DFT results

Formula; Case; Method; Remark; Result
clean Ru(0001); "reaction [C6H5N]H* + Ru(dmpd)2 → [C6H5N]Ru(dmpd)* + Hdmpd (Ru(dmpd)2 = bis(2,4-dimethylpentadienyl)ruthenium) at a full inhibitor layer of aniline (bound by aniline → C6H6N* + ½ H2; 1.9 per nm²), slab cell with a surface area of 1.57 nm²"; rev-vdW-DF2//r2SCAN+rVV10; not checked against measurements; reaction energy (from the separated reactants to the adsorbed products) 0.86 eV
NH₃* + F* → NH₂* + HF* on Mo(110) predosed to 10.7 F per nm²; lateral cell area: 1.12 nm²; optB88-vdW//rev-vdW-DF2; "not checked against measurements; the layer rearranges into a higher form than its reference, and a lower one may exist; an adsorbed state may be short-lived; the layer has a lower arrangement that the search missed"; reaction energy (each species adsorbed separately) 0.76 eV